YbPt$_{2}$B (space group No. 180)
functional: r2SCAN
field gradient Vzz (B): 0.98 ×10²¹ V/m²
field gradient's asymmetry (B): 0.72
quadrupole coupling size (B): 0.960 MHz
highest NQR line (B): 0.520 MHz

Zr$_{4}$GeC$_{2}$Sb (space group No. 187)
functional: r2SCAN
field gradient Vzz (Ge): -21.2 ×10²¹ V/m²
field gradient's asymmetry (Ge): 0.00
quadrupole coupling size (Ge): 101 MHz
highest NQR line (Ge): 16.8 MHz
field gradient Vzz (C): 0.10 ×10²¹ V/m²
field gradient's asymmetry (C): 0.00

CeSc$_{2}$WO$_{8}$ (space group No. 65)
functional: r2SCAN
field gradient Vzz (W): -3.36 ×10²¹ V/m²
field gradient's asymmetry (W): 0.77

ZrSiSe (space group No. 129)
functional: r2SCAN
field gradient Vzz (Zr): 2.97 ×10²¹ V/m²
field gradient's asymmetry (Zr): 0.00
quadrupole coupling size (Zr): 12.7 MHz
highest NQR line (Zr): 3.80 MHz
field gradient Vzz (Si): -5.20 ×10²¹ V/m²
field gradient's asymmetry (Si): 0.00